Within LAK on r2SCAN geometries, an O atom (bonded to 2 In and 2 Zn; 3.78 Å from the defect) at interstitial H (charge +1; as a hydroxyl; nearest metals Ga at 2.4 Å, In at 2.6 Å, Zn at 3.2 Å, Zn at 3.4 Å and Ga at 3.8 Å) in low-density amorphous structure of InGaZnO4 at 5.24 grams per cubic centimetre (remark: such values missed their lab check; a learned potential made the glass; the structure isn't a minimum in HSE06) is found to have a ¹⁷O quadrupole coupling C_Q (eQV_zz/h) of 1.98 MHz.